compound & symmetry & system & method & remark & indium-115 isotropic HFC constant [MHz] & ¹¹⁵In dipolar hyperfine coupling T (A∥ = A$_{iso}$ + 2T) [MHz] \\
\hline
InGaZnO$_4$ & P2/m, monoclinic & $\mathrm{Fe_{Ga}}$ defect, Ga and Zn ordered in rows, charge 0, spin 5/2, about Cs symmetry, nucleus: In with 6 O at 2.15 to 2.21 Å, 3.62 Å from the atom with the most spin, mean of 2 alike & PBEsol on HSE06 geometries & the isotropic part lacks core polarization & 7.89 & 0.86 \\
zinc blende InP & F-43m, cubic & $\mathrm{V_{P}}$ defect, charge 0, spin 1/2, about D2d symmetry, nucleus: In with 3 P at 2.57 to 2.65 Å, with the most spin, mean of 4 alike & r²SCAN on HSE06 geometries & this charge is never the stable one; a mean over unlike nuclei or directions; the isotropic part lacks core polarization; in a test radical the isotropic part was over 25% off the all-electron value & 944 & 36.7 \\
bixbyite In$_2$O$_3$ & - & $\mathrm{O_{i}}$ defect, charge -1, spin 1/2, about C1 symmetry, nucleus: In with 7 O at 2.14 to 2.38 Å, 2.38 Å from the atom with the most spin & DFT-HSE06 & this charge is never the stable one; the isotropic part lacks core polarization & -157 & 4.48 \\
wurtzite ZnO & P63mc & In on Zn's site next to a vacancy of Zn, charge +1, spin 1, about Cs symmetry, nucleus: In with 4 O at 1.99 to 2.14 Å, part of the defect, 4.57 Å from the atom with the most spin & r²SCAN on HSE06 geometries & the isotropic part lacks core polarization & -12.4 & 0.29 \\
diamond cubic Si & - & nearest-neighbor $\mathrm{V_{Si}}$–$\mathrm{In_{Si}}$ pair, charge 0, spin 1/2, about C2h symmetry, nucleus: In with 6 Si at 2.85 to 2.87 Å, part of the defect, 2.85 Å from the atom with the most spin & DD-PBE0 on HSE06 geometries & sensitive to the k-mesh; the isotropic part lacks core polarization & -261 & -1.83 \\
monoclinic HfO$_2$ & - & $\mathrm{In_{Hf}}$ defect, charge 0, spin 1/2, about C1 symmetry, nucleus: In with 7 O at 2.09 to 2.49 Å, part of the defect, 2.49 Å from the atom with the most spin & r²SCAN on HSE06 geometries & a lower, rearranged state exists; the isotropic part lacks core polarization & -122 & 2.36 \\